Simulation summary

We ran PBE+D3(BJ) on the F_i[0] defect in 3R-silver indium oxide (28-atom supercell, referenced to the pure elements) (remark: doubtful: it includes the strain energy of another functional's geometry) and found that its ΔE_f is -1.18 eV.

We ran PBE on the V_Zr[0] defect in zirconia (ZrO2) [Pca2_1, #29] (supercell of 24 atoms) and found that its net spin magnetic moment per cell is 4 μ_B and its maximum local spin moment is 0.757 μ_B.

We ran r²SCAN on Ag3AsCa3P2 [P-62m, #189] and found that its E_form is -0.89 eV per atom.

When a (100)-oriented monoclinic GaInO3 surface [C2/m, #12] (12.7 Å slab) is calculated with PBEsol, the theoretical min. direct gap is 1.853 eV. Measurements on bulk GaInO3 (β-Ga2O3 type, C2/m) find a band gap of 3.3 eV (approximate).

We ran PBE+D3 on a (100)-oriented Al2AsGaSb2 surface [Imm2, #44] (10.7 Å slab) and found that its theoretical min. direct gap is 1.074 eV.

When a (110)-oriented Br2Cs2I4Sn surface [Imm2, #44] (20.6 Å slab) is calculated with PBE, the IP is 5.77 eV.

We ran HSEsol on a (0001)-oriented α-quartz silica surface [P3_121, #152] (5.5 Å slab) and found that its theoretical band-gap energy is 5.14 eV. Measurements on bulk SiO2 (quartz, P3121) find a band gap of 9.3 eV (single crystal, 298 K, indirect).

We ran PET-OMAD-S (machine-learned potential) on S4SeZn5 [Cm, #8] and found that its volume is 19.8 Å³ per atom.

We ran RPBE on AlBr2N2Nb [Pm, #6] and found that its average electron effective mass is 0.76 m₀.

When a (100)-oriented Ge2PdRu surface [P2_1, #4] (9.8 Å slab) is calculated with PBEsol (remark: doubtful: it includes the strain energy of another functional's geometry), the γ_surf is 1.23 J/m2.

We ran PBE on a sheet of Nb4S4Te3Se and found that its theoretical band-gap energy is 0.00 eV.

We ran r²SCAN on a (010)-oriented NbSe3Ta surface [P2_1/m, #11] (6.9 Å slab) and found that its vacuum work function is 4.92 eV.

We ran PBE on manganese bismuth (MnBi) [P6_3/mmc, #194] and found that its magnetic moment is 1.75 μB/atom. In the lab, it shows a saturation moment per atom of 1.9 μB (NiAs type).

When BaGeMn [P4/nmm, #129] is calculated with LDA, the theoretical band-gap energy is 0.00 eV.

We ran BLYP on the (10-11) surface plane of tistarite (titanium(III) oxide) (4.2 Å slab) and found that its IP is 3.16 eV.

We ran PBEsol+U on ClCrO4Sr2 [Pbcm, #57] and found that its theoretical largest spacing between adjacent energy levels near the Fermi level is 1.312 eV and its theoretical energy gap between occupied and unoccupied states is 0.645 eV.